First-principles data

Compound & Case & Functional & Ti-Cl bond length (bond that breaks during the reaction) [angstrom] & Mayer bond order of the Ti–Cl bond broken in the reaction & Al-C bond length (bond that breaks during the reaction) [angstrom] & Mayer bond order of the Al–C bond broken in the reaction & Ti–C distance (bond formed in the reaction) [angstrom] & Mayer bond order of the Ti–C bond formed in the reaction \\
\hline
reactant complex of the gas-phase ligand exchange Ti(CH3)CpCl2 + Al(CH3)3 → Ti(CH3)2CpCl + Al(CH3)2Cl & spin singlet & ωB97X-D3(BJ) & 2.28 & 0.87 & 1.97 & 1.04 & 4.23 & 0.00 \\